First-principles data

## CdI2-type HfSe2, (0001) in-plane biaxial strain of +1%
MACE-MPA-0+D3(BJ) (machine-learned potential) results
energy relative to the unstrained cell: 1.850 meV/atom
mean in-plane stress, positive in tension: 1.210 GPa

## NaInBr4 (P3m1, trigonal), under uniaxial strain of -1.5% in the [11-20] direction, other dimensions fixed
PBE+D3(BJ) results
energy relative to the unstrained cell: 0.758 meV/atom
uniaxial stress, positive in tension: -0.596 GPa